First-principles data

CoBaNaH<sub>6</sub> in F-43m by M05 => computed band gap E<sub>g</sub> 4.82 eV
NaAlSiS4 in I-4 by LDA => computed band gap E<sub>g</sub> 3.78 eV